DFT results

With r2SCAN+rVV10, we obtain for the HoHg (110) (Pm-3m)/CaMg2Bi2 (0001) (P-3m1) interface a shortest interatomic distance across the interface of 2.73 Å and an interface dipole of 0.518 eV. With r2SCAN+rVV10, we obtain for single-layer WSi2N4/Sb (0001) a rigid work of separation of 0.242 J/m^2, an out-of-plane spacing between the 2D layer and the electrode of 3.56 Å, a WF of the contact of 4.30 eV and an E_vac(with sheet) − E_vac(without sheet) of -0.211 eV.